Simulation summary

non-crystalline Si3N4 with surface concentrations [NH2] = 4.3 nm⁻² and [NH] = 4.3 nm⁻², etch step (*N)SiF3 + H2O(g) → *NH + SiF3(OH)(g) (H2O breaking the last Si-N back bond; once the site has reacted with 2 HF; the site also has a dative bond to *NH2), at the Si that starts bonded to F at 1.61, F at 1.61, F at 1.63, N at 1.73 and N at 2.15 Å, whose 1.73 Å bond breaks, 1.16 nm² cell by r2SCAN+rVV10 (remark: one patch of a glass that a learned potential made; one site of one small amorphous model; the surface is metastable, as it has a lower form) → highest occupied orbital energy of the initial slab on the absolute vacuum scale -4.94 eV, E_LUMO (slab, before reaction, vs. vacuum) -0.98 eV, outward dipole moment of the cell at the TS relative to the unreacted surface -0.10 e Å, Hirshfeld partial charge on the reacting silicon in the transition state 0.48 e
H:Ge(100)-(2×1) with one Ge–H bond per dimer atom, ordered monolayer of the alkyne C10H18 (Ge-H* + R-C≡CH → Ge-CH=CHR*, R = octyl), 3.13 molecules per nm², 1 per cell by rev-vdW-DF2 (remark: not checked against measurements) → monolayer formation energy per molecule from the uncoated substrate and the vapor (negative values favorable) -2.49 eV, area-normalized reaction energy with respect to the uncoated substrate and the vapor (negative values favorable) -7.8 eV/nm²
bare Ir(111), Zr atom (bonded to 3 N and 5 C) of intact adsorbed ZrCp(NMe2)3, coverage 0.98 per nm² by r2SCAN ΔSCF on r2SCAN+rVV10 geometries (remark: not checked against measurements; at best metastable, as a reacted form is lower; less sure for a transition metal in a compound) → core-level Zr 3d5/2 binding-energy shift (relative to Zr bonded to 3 N and 5 C in gaseous ZrCp(NMe2)3, after adding the adsorbate-free surface's work function) 0.77 eV, initial-state part of the Zr 3d5/2 shift (relative to Zr bonded to 3 N and 5 C in gaseous ZrCp(NMe2)3, after adding the adsorbate-free surface's work function) 3.11 eV, final-state (screening) part of the Zr 3d5/2 shift (relative to Zr bonded to 3 N and 5 C in gaseous ZrCp(NMe2)3, after adding the adsorbate-free surface's work function) -2.34 eV
CH3NC(CH3)NC* on Ru(0001) by RPBE//rev-vdW-DF2 (remark: the same calculation in rev-vdW-DF2 missed its lab check) → formation energy relative to CH4(g), NH3(g) and H2(g) 5.64 eV
fcc silver, substitutional Al dopant by PBEsol (remark: this method missed its lab check) → one third of the trace of the isotropic elastic dipole tensor, Tr(P)/3 (positive if the defect expands the lattice) -1.0 eV
a-SiO2 slab with 4.1 surface OH per nm², reaction [C5H9O2]* + HfCl4 → Cl* + [C5H9O2]HfCl3 at a full inhibitor layer of pivalic acid (bound by tBuCOOH + OH* → C5H9O2* + H2O; 2.8 per nm²), 1.45 nm² cell by ωB97M-V//r2SCAN+rVV10 (remark: not checked against measurements; a higher saddle may lie on the way; one patch of a glass that a learned potential made; the slab has a lower form) → TS energy relative to separated reactants -0.01 eV, activation energy E_a referenced to the adsorbed state 1.33 eV
trigonal ditantalum nitride (Ta2N) [P-31m], Mn diffusion via vacancies, on Ta's site, paired with a vacancy of Ta by RPBE on r2SCAN geometries → μ(Mn) at the transition state 1.98 Bohr magnetons
regular Ge-Ge bond near the nitrided GeO2/Ge(001) interface, 1.1 Å into the Ge from interface 2, total charge 0, reaction: among the atoms of Ge-Ge + HF, a step that breaks Ge-Ge and F-H and forms Ge-H, Ge-H and Ge-F by HSE06 (remark: one path at one site in one model; not checked against measurements) → IS energy referenced to the separated reactants, neutral site and gas-phase HF 0.19 eV, final-state energy relative to the isolated neutral site and gas-phase HF 0.95 eV
the gas-phase abstraction MoF5 + H → MoF4 + HF by ωB97M-V//ωB97X-D3(BJ) → Eckart transmission coefficient for the highest-energy transition state at 100 °C 1.4, Eckart transmission coefficient for the highest-energy transition state at 200 °C 1.2, Eckart transmission coefficient for the highest-energy transition state at 300 °C 1.1, Eckart transmission coefficient for the highest-energy transition state at 400 °C 1.1
B at the [1-10]-tilt Σ3 (112) coherent twin boundary in body-centered cubic Mo, interstitial, 1.37 solute atoms per nm² by LAK + Landauer transport (remark: the same calculation in r2SCAN missed its lab check on pure metals' clean boundaries; may not be converged) → impurity-induced excess boundary resistance (resistance × area) 0.031 fΩ m², resistance-area product 0.707 fΩ m², ⟨R⟩, average electron reflection probability 44.9 %, Landauer conductance divided by cross-sectional area 0.6351 ×10¹⁵ S/m²
the gas-phase dissociation AsOF⁻ → AsF + O⁻ by ωB97M-V//ωB97X-D3(BJ) (remark: not checked against measurements) → E_diss at 0 K 5.29 eV
m-HfO2 (001) slab in vacuum (P21/c, 2 cation layers), bare by LDA on r2SCAN+rVV10 geometries (remark: not checked against measurements; it may have no barrier to the lower form; only metastable) → surface energy per unit area (mean of both faces) 2.17 J m⁻², energy measured from that of the bulk P21/c monoclinic structure 1783.8 meV per cation, abs(E_vac(top face) − E_vac(bottom face)) 0.05 eV